formula, space group, functional, result
Sc2FeCo2, #71, DFT-r2SCAN, mean Bader charge (Sc) 1.49 e; mean Bader charge (Fe) -0.51 e; mean Bader charge (Co) -1.24 e
Y3Ag4Ga4, Immm, DFT-r2SCAN, mean Bader charge (Y) 1.67 e; mean Bader charge (Ag) -0.71 e; mean Bader charge (Ga) -0.54 e
ordered VSe0.5S1.5, #6, r²SCAN+rVV10, mean Bader charge (V) 1.53 e; mean Bader charge (Se) -0.60 e; mean Bader charge (S) -0.82 e
Ti6PdAl3, P21/m, DFT-r2SCAN, mean Bader charge (Ti) 0.66 e; mean Bader charge (Pd) -1.66 e; mean Bader charge (Al) -0.76 e
SrCmVO4, Aem2, r²SCAN+U, mean Bader charge (Sr) 1.58 e; mean Bader charge (Cm) 2.05 e; mean Bader charge (V) 1.92 e; mean Bader charge (O) -1.38 e
Ba6Nd2Ti4O17, #194, DFT-r2SCAN, mean Bader charge (Ba) 1.59 e; mean Bader charge (Nd) 2.17 e; mean Bader charge (Ti) 2.25 e; mean Bader charge (O) -1.34 e
full-Heusler Co2VSi, -, DFT-r2SCAN, mean Bader charge (Co) -0.48 e; mean Bader charge (V) 1.08 e; mean Bader charge (Si) -0.12 e
Ca2Ga6Al, #164, DFT-r2SCAN, mean Bader charge (Ca) 1.34 e; mean Bader charge (Ga) -0.61 e; mean Bader charge (Al) 1.00 e
Cu5O2(SeO3)2Cl2, #14, r²SCAN+U, mean Bader charge (Cu) 1.20 e; mean Bader charge (Se) 2.10 e; mean Bader charge (Cl) -0.63 e; mean Bader charge (O) -1.12 e
C24H30Cl2N6Pd, P-1, r²SCAN+rVV10, mean Bader charge (N) -1.32 e; mean Bader charge (H) 0.06 e; mean Bader charge (Pd) 0.58 e; mean Bader charge (C) 0.28 e; mean Bader charge (Cl) -0.58 e
Sc5MgGa3, #193, DFT-r2SCAN, mean Bader charge (Sc) 1.28 e; mean Bader charge (Ga) -2.51 e
ordered Zr2Se2.5S0.5, #12, DFT-r2SCAN, mean Bader charge (Zr) 1.83 e; mean Bader charge (Se) -1.10 e; mean Bader charge (S) -1.84 e
Pd2IrTe6, #162, r²SCAN+rVV10, mean Bader charge (Pd) -0.18 e; mean Bader charge (Ir) -0.38 e; mean Bader charge (Te) 0.12 e
BaIn4Ga3, P4/mmm, DFT-r2SCAN, mean Bader charge (Ba) 1.23 e; mean Bader charge (In) -0.01 e; mean Bader charge (Ga) -0.40 e
ScRh3O6, #65, DFT-r2SCAN, mean Bader charge (Sc) 2.13 e; mean Bader charge (Rh) 1.36 e; mean Bader charge (O) -1.03 e
La2Pd2Pt6Sb, Amm2, DFT-r2SCAN, mean Bader charge (La) 1.76 e; mean Bader charge (Pd) -0.24 e; mean Bader charge (Pt) -0.59 e; mean Bader charge (Sb) 0.50 e
Zr4SnC2, #63, DFT-r2SCAN, mean Bader charge (Zr) 1.49 e; mean Bader charge (Sn) -1.60 e; mean Bader charge (C) -2.19 e
Na3Sc2InO6, #12, DFT-r2SCAN, mean Bader charge (Na) 0.86 e; mean Bader charge (Sc) 2.07 e; mean Bader charge (In) 1.87 e; mean Bader charge (O) -1.43 e
Sr5Mg2In, #55, DFT-r2SCAN, mean Bader charge (Sr) 1.10 e; mean Bader charge (Mg) -1.58 e; mean Bader charge (In) -2.32 e
HfZr2NiPd3As4, Pm, DFT-r2SCAN, mean Bader charge (Hf) 1.76 e; mean Bader charge (Zr) 1.65 e; mean Bader charge (Ni) -0.13 e; mean Bader charge (Pd) -0.51 e; mean Bader charge (As) -0.85 e
hedyphane (Ca2Pb3(AsO4)3Cl), -, DFT-r2SCAN, mean Bader charge (Ca) 1.67 e; mean Bader charge (Pb) 1.48 e; mean Bader charge (As) 2.78 e; mean Bader charge (O) -1.28 e; mean Bader charge (Cl) -0.74 e
YMn2S4, #2, DFT-r2SCAN, mean Bader charge (Y) 2.03 e; mean Bader charge (Mn) 1.31 e; mean Bader charge (S) -1.16 e
YAg2SbS4, P2/m, DFT-r2SCAN, mean Bader charge (Ag) 0.50 e; mean Bader charge (Y) 2.02 e; mean Bader charge (Sb) 1.27 e; mean Bader charge (S) -1.07 e
Lu3NbO7, #2, DFT-r2SCAN, mean Bader charge (Lu) 2.22 e; mean Bader charge (Nb) 2.91 e; mean Bader charge (O) -1.37 e